Within HSEsol, Al7Ag8YTe16 (space group I-4) is found to have a magnetic moment of 0.0 μB per atom. AlNb4C2 (space group P63/mmc) was studied in r²SCAN, where its magnetic moment equals 0.0 μB per atom. ordered InSb0.25P0.75 (space group Amm2) was studied in r2SCAN+rVV10, where its magnetic moment equals 0.0 μB per atom. rutile-type FeF2 was studied in r2SCAN+U, where its magnetic moment equals 0.0 μB per atom. Measurements on FeF2 (amorphous) find a saturation moment per atom of 1.3 μB (film, approximate; saturated at high field, below 21 K, magnetization). NdSiS3 (space group P21/c) was studied in HSE06 (remark: 4f moments left out), where its magnetic moment equals 0.0 μB per atom. Within r²SCAN, Ba3FeRu2O9 (space group P63/mmc) is found to have a magnetic moment of 0.0 μB per atom. AuCu II was studied in revTPSS, where its magnetic moment equals 0.0 μB per atom. Ga2Mn2S5 (space group P-3m1) was studied in r2SCAN+rVV10, where its magnetic moment equals 0.0 μB per atom.